DFT-r2SCAN run on Sc₂PtAuGe₂ (space group P3m1) finished: interband ε2 at 3 eV = 16, interband ε2 at 5 eV = 11
DFT-r2SCAN run on KMo3S3 (space group P63/m) finished: interband ε2 at 0.5 eV = 0.00, interband ε2 at 0.75 eV = 0.00, interband ε2 at 1 eV = 0.00, interband ε2 at 1.25 eV = 0.03, interband ε2 at 1.5 eV = 1.2, interband ε2 at 2 eV = 3.2